Calculated properties

At the hybrid DFT (HSE06) level, Zn₂TiGeN₄ [I-4] shows a calculated electronic band gap of 3.94 eV.

According to DFT (r2SCAN), Rb₂NpO₄ [I4/mmm] has a total magnetic moment per atom of 0.00 Bohr magnetons per atom.